{"compound": "reaction NbO2Cl(g) + e⁻ → NbO2⁻(g) + Cl(g)", "method": "CCSD(T)//ωB97X-D3(BJ)", "remark": "not checked against measurements; some of this molecule's thresholds have a large triples correction", "thermochemical onset at 0 K [eV]": 2.84}
{"compound": "electron-attachment-induced dissociation of gaseous ZrCl into Zr⁻ and a neutral chlorine atom", "method": "PBE0-D3(BJ)//ωB97X-D3(BJ)", "remark": "not checked against measurements; a ground state's spin is unsure; an atom's spin-orbit lowering may be too small", "thermochemical onset at 0 K [eV]": 4.40}
{"compound": "gas-phase dissociative ionization e⁻ + InH2Et → InH2 + C2H5⁺ + 2 e⁻", "method": "PBE0-D3(BJ)//ωB97X-D3(BJ)", "remark": "not checked against measurements", "thermochemical onset at 0 K [eV]": 10.54}
{"compound": "gas-phase ion-pair dissociation e⁻ + CClBr → CCl⁺ + Br⁻ + e⁻", "method": "r2SCAN-D4//ωB97X-D3(BJ)", "remark": "not checked against measurements", "thermochemical onset at 0 K [eV]": 8.49}